Computed values

Within HSE06 on r²SCAN+rVV10 geometries, Hf0.5Zr0.5O2:(Gd,Ta) in the polar Pca2₁ phase, on 3.12% and 3.12% of cation sites respectively (zero stress, single Hf15Zr15GdTaO64 SQS, homogeneous polarization switching via Pbcm, O ions crossing the cation planes) (remark: not checked against measurements) is found to have a ΔE_sw (switching barrier) of 178.2 meV per formula unit.
Within optB88-vdW//rev-vdW-DF2, Al(CH3)2Cl* → Al(CH3)Cl* + CH3* on the Al/Ni-terminated NiAl(110) surface with 12.8 preadsorbed Al atoms/nm² (slab area 0.94 × 10⁻¹⁴ cm² per cell) (remark: the same calculation in rev-vdW-DF2 missed its lab check on clean surfaces' barriers) is found to have an energy barrier for the surface reaction from the adsorbed initial state of 0.16 eV, an E_TS − E(gas-phase reactant) of -1.12 eV and a change in apparent activation energy relative to the clean surface, both measured from the gas phase of -0.20 eV.